bare TiN(100), reaction Hf(NMe2)4 → C8H23HfN4* + H* (by C-H scission, on the surface's metal atoms; Hf(NMe2)4 = tetrakis(dimethylamido)hafnium) at a full inhibitor layer of aniline (bound by aniline → C6H6N* + ½ H2; 4.5 per nm²), 1.78 nm² cell, gas at 10 Pa / transition-state theory on rev-vdW-DF2//r2SCAN+rVV10 (remark: not checked against measurements; from a constrained structure, not a true saddle; its electronic state is in doubt; with estimated vibrations) / E_a(from adsorbed state, 250 °C) in the Arrhenius rate law: 3.44 eV / log k (base 10, k in s⁻¹) for the surface reaction from the adsorbed state at 250 °C: -25.3